DFT results

SrO2 (Cmcm), +2.25% axial strain along [001] at fixed cross-section by r²SCAN → elastic strain energy 4.343 meV atom⁻¹, uniaxial normal stress (compression negative) 3.414 GPa
ZrSnPtS6 (P3m1), [11-20]–[1-100] shear strain: +0.75% by rVV10 → elastic strain energy 0.203 meV atom⁻¹, shearing stress 0.396 GPa
γ-TiCu (P4/nmm), -3% biaxial strain in the (110) plane by EAM (force field) → elastic strain energy 20.26 meV atom⁻¹, mean in-plane stress σ_∥ (positive = tensile) -7.844 GPa
B3 ZnO, +1.5% uniaxial strain parallel to [001] by TM → elastic strain energy 0.342 meV atom⁻¹, uniaxial normal stress (compression negative) 0.652 GPa
InSiS3 (P-31m), under biaxial strain of +1% in the (0001) plane, other dimensions fixed by PET-MAD-S 1.6+D3(BJ) (machine-learned potential) → elastic strain energy 2.131 meV atom⁻¹, mean in-plane stress σ_∥ (positive = tensile) 1.541 GPa
Cd2Zn4SeS5 (P1), +3% uniaxial strain along [001] by PBEsol+D3 → elastic strain energy 4.212 meV atom⁻¹, uniaxial normal stress (compression negative) 2.202 GPa
β-Y2Si2O7, under biaxial strain of +1.5% in the (100) plane, other dimensions fixed by r²SCAN → elastic strain energy 5.529 meV atom⁻¹, mean in-plane stress σ_∥ (positive = tensile) 4.425 GPa
MgCd4Te5 (R3m), +2.25% uniaxial strain parallel to [1-100] by GGA-PBEsol → elastic strain energy 2.086 meV atom⁻¹, uniaxial normal stress (compression negative) 0.891 GPa
MgZnSn2As4 (I-4), under biaxial strain of +2% in the (100) plane, other dimensions fixed by DFT-LDA → elastic strain energy 7.966 meV atom⁻¹, mean in-plane stress σ_∥ (positive = tensile) 2.318 GPa
Mg3ZnO4 (Pm-3m), +2% biaxial strain in the (001) plane, other dimensions held by DFT-LDA → elastic strain energy 9.684 meV atom⁻¹, mean in-plane stress σ_∥ (positive = tensile) 7.810 GPa
1T-SnSe2, +2.25% uniaxial strain parallel to [1-100] by PET-MAD-S 1.6+D3(BJ) (machine-learned potential) → elastic strain energy 3.596 meV atom⁻¹, uniaxial normal stress (compression negative) 1.915 GPa
Be6S5O (P31m), +0.8% isotropic strain within the (0001) plane by r²SCAN → elastic strain energy 1.366 meV atom⁻¹, mean in-plane stress σ_∥ (positive = tensile) 2.079 GPa
LaCuO2 (P6_3/mmc), -0.5% isotropic strain within the (0001) plane by TM → elastic strain energy 0.812 meV atom⁻¹, mean in-plane stress σ_∥ (positive = tensile) -0.792 GPa
Ag2AlBS4 (I-4), +1.5% isotropic strain within the (001) plane by MACE-MPA-0 (machine-learned potential) → elastic strain energy 2.110 meV atom⁻¹, mean in-plane stress σ_∥ (positive = tensile) 1.169 GPa
Mg3RhGa2 (Immm), +2% axial strain along [100] at fixed cross-section by MACE-MPA-0 (machine-learned potential) (remark: doubtful: it relaxed to a cell whose proportions differ from the given one's by over 8%) → elastic strain energy 2.109 meV atom⁻¹, uniaxial normal stress (compression negative) 1.769 GPa
Cu3Au-type VIr3, +3% uniaxial strain parallel to [001] by SevenNet-l3i5 (machine-learned potential) → elastic strain energy 11.02 meV atom⁻¹, uniaxial normal stress (compression negative) 8.467 GPa
delafossite CuAlO2 (R-3m), +2% uniaxial strain parallel to [0001] by PET-OMat-S (machine-learned potential) → elastic strain energy 6.093 meV atom⁻¹, uniaxial normal stress (compression negative) 9.431 GPa
Cs3Au2I (Immm), -3% axial strain along [001] at fixed cross-section by r²SCAN → elastic strain energy 2.349 meV atom⁻¹, uniaxial normal stress (compression negative) -0.493 GPa
Au, +3% axial strain along [110] at fixed cross-section by vdW-DF3-opt2 (remark: doubtful) → elastic strain energy 8.798 meV atom⁻¹
ZrAuAl (F-43m), -1% biaxial strain in the (001) plane by r²SCAN → elastic strain energy 2.555 meV atom⁻¹, mean in-plane stress σ_∥ (positive = tensile) -1.986 GPa
GeSe2O6 (P2_1/c), +1% isotropic strain within the (100) plane by MACE-MPA-0+D3(BJ) (machine-learned potential) (remark: doubtful: it relaxed to a cell whose proportions differ from the given one's by over 8%) → elastic strain energy 0.666 meV atom⁻¹, mean in-plane stress σ_∥ (positive = tensile) 0.746 GPa
Cs2SiS3 (C2/m), -2.25% uniaxial strain parallel to [010] by GGA-PBEsol → elastic strain energy 1.805 meV atom⁻¹, uniaxial normal stress (compression negative) -0.823 GPa
K2InBiCl6 (R3), [11-20]–[0001] shear strain: +2.25% by BEEF-vdW → elastic strain energy 0.314 meV atom⁻¹, shearing stress 0.118 GPa
Zr3NiO (Cmcm), +2% isotropic strain within the (001) plane by MACE-MPA-0 (machine-learned potential) → elastic strain energy 7.507 meV atom⁻¹, mean in-plane stress σ_∥ (positive = tensile) 3.599 GPa